Computed values

near-interface oxygen vacancy in a-Al2O3/a-InGaZn4O7 (3.0 Å into the amorphous Al2O3 from interface 1, at a site bonded to 3 Al) was studied in HISS (remark: one site in one model; a metastable level in HSE06; includes a wider rearrangement of the stack; not converged with the cell's size; the same calculation in HSE06 missed its lab check), where its ε(+1/0) − E_VBM, a-InGaZn4O7 equals 3.16 eV.
an O vacancy with added 2 H near the interface of amorphous HfO2 on amorphous InGaZn4O7 (0.9 Å into the amorphous InGaZn4O7 from interface 2) was studied in HSE (remark: one site in one model; a metastable level; the passivant doesn't stay bonded at the defect; the defect moves or rebonds away from this site; includes a wider rearrangement of the stack; its depth differs with its charge; this method missed its lab check), where its ε(+3/+2) − E_VBM, a-InGaZn4O7 equals 1.20 eV.